Computed values

crystal; symmetry; system; functional; result
Zn7InN2; P4/mmm; -; MACE-MPA-0 (machine-learned potential); formation energy per atom 0.25 eV atom⁻¹
Pt4GeTe5; #166; +2.4% biaxial (11-20) strain at constant perpendicular cell length; HISS; theoretical bandgap energy 0.00 eV
TiGaBr6; #148; -; PBEsol; minimum optical phonon frequency ω_min at the Γ point (imaginary modes negative) 52.33 cm-1
BiIn2SbTe6; #8; -; rev-vdW-DF2; V/N 32.5 Å³/atom